DFT results

compound & symmetry & case & theory & remark & Mo off-site displacement, q = +1 [Å] \\
\hline
rhombohedral TiZrPb$_2$O$_6$ & R3m, #160 & molybdenum on the lead site (Mo$_{Pb}$), substitutional site 3a, coordination number 9 with O ligands, mean bond length at the site 2.77 Å & HSE & this charge state isn't settled & 1.02 \\